First-principles data

We ran r²SCAN+rVV10//rev-vdW-DF2 on C2 on Al/Co-terminated CoAl(110) with 14.3 preadsorbed Al atoms/nm² (0.91 nm² cell) (remark: the same calculation in rev-vdW-DF2 missed its lab check on clean surfaces; an adsorbed state may be short-lived; the program warned about an electronic state; the slab's lower magnetic state isn't used) and found that its adsorption energy penalty vs. the clean surface (positive = weaker binding) is 0.37 eV.

When COOH adsorbed on Ru(0001) precovered with 2,4-dimethylpentadienyl at 1.3 per nm² (1.59 nm² cell, dmpd: 2,4-dimethylpentadienyl) is calculated with optB88-vdW//rev-vdW-DF2 (remark: the same calculation in rev-vdW-DF2 missed its lab check on clean surfaces; the clean surface's cell may differ in width), the adsorption energy penalty vs. the clean surface (positive = weaker binding) is -0.05 eV.

We ran r²SCAN+rVV10//rev-vdW-DF2 on H atom adsorbed on the mixed Co/Si-terminated CoSi(100) surface with 10.2 H/nm² preadsorbed (1.56 nm² cell) (remark: the same calculation in rev-vdW-DF2 missed its lab check on clean surfaces; the slab's lower magnetic state isn't used; the clean surface's cell may differ in width) and found that its adsorption energy penalty vs. the clean surface (positive = weaker binding) is 0.21 eV.

We ran RPBE//rev-vdW-DF2 on Ru(CO)4 adsorbed on Al-terminated RuAl(100) precovered with 5.6 CH3 per nm² (1.07 nm² cell) (remark: the same calculation in rev-vdW-DF2 missed its lab check on clean surfaces; the layer rearranges into a higher form than its reference, and a lower one may exist; it may split as it lands) and found that its adsorption energy penalty vs. the clean surface (positive = weaker binding) is 2.54 eV.

We ran rev-vdW-DF2 on Ta(CH3)3Cl2 adsorbed on the CH3CH(CH2)CH3-precovered Al-terminated Al3Ta(110) surface (3.6 CH3CH(CH2)CH3/nm²) (1.4 nm² cell) (remark: this method missed its lab check on clean surfaces; it binds differently on the clean surface) and found that its adsorption energy penalty vs. the clean surface (positive = weaker binding) is 0.12 eV.

When SiH3SiH2 adsorbed on Ru/Si-terminated CsCl-type RuSi(110) precovered with 6.2 CO per nm² (0.97 nm² cell) is calculated with optB88-vdW//rev-vdW-DF2 (remark: the same calculation in rev-vdW-DF2 missed its lab check on clean surfaces; a bond is so stretched that an adsorbate may be little more than its pieces; an adsorbed state may be short-lived), the adsorption energy penalty vs. the clean surface (positive = weaker binding) is 1.09 eV.

We ran r²SCAN+rVV10//rev-vdW-DF2 on adsorbed CH3 on Rh(211) (cyclopentadienyl precoverage 1.7 nm⁻²) (1.78 nm² cell) (remark: the same calculation in rev-vdW-DF2 missed its lab check on clean surfaces; the search may have missed a lower arrangement of the layer; the slab's lower magnetic state isn't used; the clean surface's cell may differ in width) and found that its adsorption energy penalty vs. the clean surface (positive = weaker binding) is 0.04 eV.

When CH3CH2OH on Ir(111) precovered with C5HF6O2 (hfac) at 1.9 per nm² (1.61 nm² cell, hfac: hexafluoroacetylacetonate) is calculated with r²SCAN+rVV10//rev-vdW-DF2 (remark: the same calculation in rev-vdW-DF2 missed its lab check on clean surfaces; the clean surface's cell may differ in width), the adsorption energy penalty vs. the clean surface (positive = weaker binding) is -0.44 eV.

When AlH3(N(CH3)3) adsorbed on Al/Sc-terminated Al3Sc(111) precovered with 3.0 (Cp) per nm² (2.03 nm² cell) is calculated with rev-vdW-DF2 (remark: this method missed its lab check on clean surfaces; the surface itself rearranges; an adsorbed state may be short-lived; it may split as it lands; may include a further rebuilding of the surface; the clean surface's cell may differ in width), the adsorption energy penalty vs. the clean surface (positive = weaker binding) is 0.24 eV.

We ran RPBE//rev-vdW-DF2 on SiH3SiH2 adsorbed on Ni/Si-terminated NiSi(111) precovered with 1.9 Me-amd per nm² (1.54 nm² cell, Me-amd: N,N'-dimethylacetamidinate) (remark: the same calculation in rev-vdW-DF2 missed its lab check on clean surfaces; the layer rearranges into a higher form than its reference, and a lower one may exist; the search may have missed a lower arrangement of the layer; the clean surface's cell may differ in width) and found that its adsorption energy penalty vs. the clean surface (positive = weaker binding) is -0.15 eV.

We ran RPBE//rev-vdW-DF2 on Si3H8 adsorbed on Si-terminated NbSi2(10-12) precovered with 5.2 I per nm² (1.53 nm² cell) (remark: the same calculation in rev-vdW-DF2 missed its lab check on clean surfaces; an adsorbed state may be short-lived; it may split as it lands; it binds differently on the clean surface) and found that its adsorption energy penalty vs. the clean surface (positive = weaker binding) is 0.73 eV.

When F-precovered Mo(321) (10.8 F per nm²) with adsorbed H2O (1.11 nm² cell) is calculated with RPBE//rev-vdW-DF2 (remark: the same calculation in rev-vdW-DF2 missed its lab check on clean surfaces; it binds differently on the clean surface), the adsorption energy penalty vs. the clean surface (positive = weaker binding) is 0.50 eV.